Calculated properties

LAK on r2SCAN geometries run on amorphous InGaZnO4 (cooled at 3 K/ps), O atom (bonded to 1 In and 2 Ga at 1.82 to 2.29 Å), defect-free, quenched sample 8 (remark: such values missed their lab check; a learned potential made the glass) finished: ¹⁷O NMR quadrupolar coupling parameter C_Q = 4.18 MHz
HSE06 on r2SCAN geometries run on amorphous In-Ga-Zn oxide (In:Ga:Zn = 1:3:6), O atom (bonded to 1 In and 2 Zn; 3.36 Å from the defect) at interstitial H (charge -1; as a hydroxyl; nearest metals Zn at 2.4 Å, Zn at 2.7 Å, In at 2.7 Å, In at 2.7 Å and In at 2.8 Å) (remark: such values missed their lab check; a learned potential made the glass; metals trap two of the electrons, and in HSE06 such forms are almost never as stable as charge +1; includes a lasting rearrangement of the glass) finished: ¹⁷O NMR quadrupolar coupling parameter C_Q = 5.50 MHz
r2SCAN run on amorphous Ga-Zn mixed oxide with a molar Ga-to-Zn ratio of 1:1, O atom (bonded to 2 Ga and 2 Zn; to 2 Ga and 1 Zn without the defect; 2.50 Å from the defect) at an O vacancy holding one H (charge -1; as H on metal; the missing O was bonded to 1 Ga and 3 Zn; nearest metals Ga at 1.5 Å, Zn at 1.7 Å, Zn at 1.8 Å, Zn at 2.0 Å and Ga at 3.3 Å) (remark: such values missed their lab check; a learned potential made the glass; metals trap two of the electrons, and in HSE06 such forms are almost never as stable as charge +1) finished: ¹⁷O NMR quadrupolar coupling parameter C_Q = 4.94 MHz, quadrupole asymmetry parameter η = 0.88
r2SCAN run on amorphous In-Ga-Zn oxide (In:Ga:Zn = 5:1:6), O atom (bonded to 1 In, 1 Ga and 1 Zn; 2.86 Å from the defect) at an O vacancy holding one H (charge +1; as H on metal; the missing O was bonded to 1 In, 1 Ga and 1 Zn; nearest metals Ga at 1.8 Å, Zn at 2.0 Å, In at 2.5 Å, Zn at 3.3 Å and In at 3.8 Å) (remark: such values missed their lab check; a learned potential made the glass) finished: ¹⁷O NMR quadrupolar coupling parameter C_Q = -4.27 MHz, quadrupole asymmetry parameter η = 0.81
HSE06 on r2SCAN geometries run on amorphous In-Ga mixed oxide with a molar In-to-Ga ratio of 3:1, O atom (bonded to 3 In and 1 Ga at 1.83 to 2.55 Å), defect-free, quenched sample 1 (remark: such values missed their lab check; a learned potential made the glass) finished: ¹⁷O NMR quadrupolar coupling parameter C_Q = 2.15 MHz
HSE06 on r2SCAN geometries run on amorphous In-Ga-Zn oxide (In:Ga:Zn = 1:1:2), O atom (bonded to 1 In, 1 Ga and 1 Zn; 3.05 Å from the defect) at interstitial H (charge -1; as a hydroxyl; nearest metals In at 2.5 Å, In at 2.6 Å, Zn at 2.6 Å, Zn at 2.8 Å and In at 2.9 Å) (remark: such values missed their lab check; a learned potential made the glass; metals trap two of the electrons, and in HSE06 such forms are almost never as stable as charge +1) finished: ¹⁷O NMR quadrupolar coupling parameter C_Q = 4.39 MHz
HSE06 on r2SCAN geometries run on a-In–Ga–Zn–O with cation ratio In:Ga:Zn = 2:1:1, O atom (bonded to 3 In and 1 Zn; 3.24 Å from the defect) at interstitial H (charge -1; as a hydroxyl; nearest metals In at 2.5 Å, Zn at 2.6 Å, Ga at 2.6 Å, In at 2.6 Å and In at 3.0 Å) (remark: such values missed their lab check; a learned potential made the glass; it may ionize in a larger cell; metals trap two of the electrons, and in HSE06 such forms are almost never as stable as charge +1; includes a lasting rearrangement of the glass) finished: ¹⁷O NMR quadrupolar coupling parameter C_Q = -3.18 MHz
r2SCAN run on amorphous In-Ga mixed oxide with a molar In-to-Ga ratio of 1:1, O atom (bonded to 1 In and 2 Ga at 1.82 to 2.06 Å), defect-free, quenched sample 4 (remark: such values missed their lab check; a learned potential made the glass) finished: ¹⁷O NMR quadrupolar coupling parameter C_Q = 6.05 MHz, quadrupole asymmetry parameter η = 0.54
HSE06 on r2SCAN geometries run on a-In–Ga–Zn–O with cation ratio In:Ga:Zn = 3:1:1, O atom (of a hydroxyl; neighbours Ga at 1.90 Å (which has 4 O), Zn at 2.00 Å (4 O); H at 0.974 Å; 0.97 Å from the defect) at interstitial H (charge -1; as a hydroxyl; nearest metals Ga at 2.4 Å, Zn at 2.7 Å, Ga at 2.8 Å, Zn at 2.8 Å and Zn at 3.0 Å) (remark: such values missed their lab check; a learned potential made the glass; it may ionize in a larger cell; metals trap two of the electrons, and in HSE06 such forms are almost never as stable as charge +1; includes a lasting rearrangement of the glass; the sign means little, as η is near 1) finished: ¹⁷O NMR quadrupolar coupling parameter C_Q = 6.72 MHz, quadrupole asymmetry parameter η = 0.89
r2SCAN run on Ga₂O₃ in the amorphous phase, O atom (bonded to 3 Ga; 2.61 Å from the defect) at an O vacancy (charge 0; the missing O was bonded to 3 Ga; nearest metals Ga at 1.6 Å, Ga at 1.6 Å, Ga at 1.9 Å, Ga at 3.4 Å and Ga at 3.5 Å) (remark: such values missed their lab check; a learned potential made the glass) finished: ¹⁷O NMR quadrupolar coupling parameter C_Q = 4.64 MHz, quadrupole asymmetry parameter η = 0.53
HSE06 on r2SCAN geometries run on amorphous In-Zn mixed oxide with a molar In-to-Zn ratio of 5:1, O atom (bonded to 4 In; 3.08 Å from the defect) at an O vacancy (charge +2; the missing O was bonded to 4 In and 1 Zn; nearest metals Zn at 2.2 Å, In at 2.5 Å, In at 2.6 Å, In at 2.7 Å and In at 2.8 Å) (remark: such values missed their lab check; a learned potential made the glass) finished: ¹⁷O NMR quadrupolar coupling parameter C_Q = -1.49 MHz
HSE06 on r2SCAN geometries run on amorphous Ga-Zn mixed oxide with a molar Ga-to-Zn ratio of 5:1, O atom (bonded to 3 Ga; 3.73 Å from the defect) at interstitial H (charge -1; as a hydroxyl; nearest metals Zn at 2.4 Å, Ga at 2.4 Å, Ga at 2.9 Å, Ga at 3.1 Å and Ga at 3.6 Å) (remark: such values missed their lab check; a learned potential made the glass; metals trap two of the electrons, and in HSE06 such forms are almost never as stable as charge +1; includes a lasting rearrangement of the glass) finished: ¹⁷O NMR quadrupolar coupling parameter C_Q = 5.60 MHz
HSE06 on r2SCAN geometries run on a-In–Ga–Zn–O with cation ratio In:Ga:Zn = 1:2:1, O atom (bonded to 1 In and 2 Ga; 3.03 Å from the defect) at an O vacancy holding one H (charge +1; as H on metal; the missing O was bonded to 1 In and 2 Ga; nearest metals Ga at 1.8 Å, In at 1.9 Å, Ga at 2.2 Å, Ga at 3.6 Å and Ga at 3.7 Å) (remark: such values missed their lab check; a learned potential made the glass; includes a lasting rearrangement of the glass) finished: ¹⁷O NMR quadrupolar coupling parameter C_Q = 5.18 MHz
LAK on r2SCAN geometries run on a-In–Ga–Zn–O with cation ratio In:Ga:Zn = 5:1:3, O atom (bonded to 2 In and 1 Ga; 3.15 Å from the defect) at an O vacancy holding two H (charge +2; as one H on metal and a hydroxyl; the missing O was bonded to 3 In and 1 Zn; nearest metals In at 2.1 Å, In at 2.1 Å, In at 2.6 Å, Zn at 2.7 Å and In at 3.6 Å) (remark: such values missed their lab check; a learned potential made the glass; includes a lasting rearrangement of the glass) finished: ¹⁷O NMR quadrupolar coupling parameter C_Q = 4.76 MHz
r2SCAN run on a-In–Ga–Zn–O with cation ratio In:Ga:Zn = 2:1:2, O atom (neighbours Ga at 1.89 Å (which has 5 O), Zn at 1.94 Å (4 O), Zn at 1.94 Å (4 O); 3.45 Å from the defect) at interstitial H (charge -1; as H on metal; nearest metals Zn at 1.6 Å, In at 2.1 Å, Zn at 2.5 Å, Ga at 2.5 Å and Zn at 3.2 Å) (remark: such values missed their lab check; a learned potential made the glass; usually not the lowest form at this charge; includes a lasting rearrangement of the glass; the sign means little, as η is near 1) finished: ¹⁷O NMR quadrupolar coupling parameter C_Q = 3.14 MHz, quadrupole asymmetry parameter η = 0.91
HSE06 on r2SCAN geometries run on amorphous In2O3, O atom (bonded to 4 In at 2.07 to 2.33 Å), defect-free, quenched sample 1 (remark: such values missed their lab check; a learned potential made the glass) finished: ¹⁷O NMR quadrupolar coupling parameter C_Q = -2.20 MHz
LAK on r2SCAN geometries run on a-In–Ga–Zn–O with cation ratio In:Ga:Zn = 1:4:1, O atom (bonded to 3 Ga; 1.62 Å from the defect) at interstitial H (charge +1; as a hydroxyl; nearest metals Ga at 2.4 Å, Ga at 2.6 Å, In at 2.6 Å, Ga at 2.8 Å and Ga at 2.9 Å) (remark: such values missed their lab check; a learned potential made the glass; includes a lasting rearrangement of the glass) finished: ¹⁷O NMR quadrupolar coupling parameter C_Q = 4.02 MHz
r2SCAN run on amorphous In-Zn oxide (In:Zn = 1:3), O atom (neighbours Zn at 1.95 Å (which has 4 O), Zn at 2.01 Å (4 O), Zn at 2.01 Å (3 O), In at 2.08 Å (5 O); 2.77 Å from the defect) at an O vacancy (charge 0; the missing O was bonded to 1 In and 3 Zn; nearest metals Zn at 1.6 Å, Zn at 1.8 Å, In at 1.9 Å, Zn at 3.1 Å and Zn at 3.2 Å) (remark: such values missed their lab check; a learned potential made the glass; it may ionize in a larger cell) finished: ¹⁷O NMR quadrupolar coupling parameter C_Q = 2.59 MHz, quadrupole asymmetry parameter η = 0.12
r2SCAN run on a-In–Ga–Zn–O with cation ratio In:Ga:Zn = 4:2:3, O atom (bonded to 2 In, 1 Ga and 1 Zn at 1.86 to 2.41 Å), defect-free, quenched sample 6 (remark: such values missed their lab check; a learned potential made the glass) finished: ¹⁷O NMR quadrupolar coupling parameter C_Q = 1.63 MHz, quadrupole asymmetry parameter η = 0.39
r2SCAN run on a-In–Ga–Zn–O with cation ratio In:Ga:Zn = 10:1:1, O atom (bonded to 3 In; 3.80 Å from the defect) at interstitial H (charge +1; as a hydroxyl; nearest metals In at 2.5 Å, In at 2.6 Å, In at 2.8 Å, In at 2.9 Å and In at 2.9 Å) (remark: such values missed their lab check; a learned potential made the glass; the structure isn't a minimum in HSE06; includes a lasting rearrangement of the glass) finished: ¹⁷O NMR quadrupolar coupling parameter C_Q = -3.91 MHz, quadrupole asymmetry parameter η = 0.85
LAK on r2SCAN geometries run on a-In–Ga–Zn–O with cation ratio In:Ga:Zn = 3:1:2, O atom (bonded to 2 In and 1 Zn; 3.42 Å from the defect) at an O vacancy (charge 0; the missing O was bonded to 1 In, 2 Ga and 1 Zn; nearest metals In at 1.7 Å, Ga at 2.0 Å, Zn at 2.1 Å, Ga at 2.2 Å and In at 3.7 Å) (remark: such values missed their lab check; a learned potential made the glass; it may ionize in a larger cell) finished: ¹⁷O NMR quadrupolar coupling parameter C_Q = 4.73 MHz
r2SCAN run on a-In–Ga–Zn–O with cation ratio In:Ga:Zn = 1:1:4, O atom (neighbours Zn at 1.94 Å (which has 5 O), Zn at 2.02 Å (4 O), In at 2.08 Å (5 O), Zn at 2.19 Å (4 O); 2.21 Å from the defect) at an O vacancy holding one H (charge -1; as H on metal; the missing O was bonded to 1 In and 3 Zn; nearest metals Ga at 1.5 Å, In at 1.8 Å, Zn at 2.5 Å, Zn at 2.6 Å and Zn at 3.3 Å) (remark: such values missed their lab check; a learned potential made the glass; metals trap two of the electrons, and in HSE06 such forms are almost never as stable as charge +1) finished: ¹⁷O NMR quadrupolar coupling parameter C_Q = 3.63 MHz, quadrupole asymmetry parameter η = 0.34
HSE06 on r2SCAN geometries run on a-In–Ga–Zn–O with cation ratio In:Ga:Zn = 2:2:1, O atom (bonded to 3 In and 1 Ga; 3.71 Å from the defect) at interstitial H (charge +1; as a hydroxyl; nearest metals Zn at 2.4 Å, Zn at 2.4 Å, In at 2.7 Å, In at 3.4 Å and Ga at 3.5 Å) (remark: such values missed their lab check; a learned potential made the glass) finished: ¹⁷O NMR quadrupolar coupling parameter C_Q = 1.29 MHz
HSE06 on r2SCAN geometries run on amorphous Ga-Zn oxide (Ga:Zn = 1:5), O atom (bonded to 1 Ga and 3 Zn at 1.88 to 2.28 Å), defect-free, quenched sample 1 (remark: such values missed their lab check; a learned potential made the glass) finished: ¹⁷O NMR quadrupolar coupling parameter C_Q = 3.52 MHz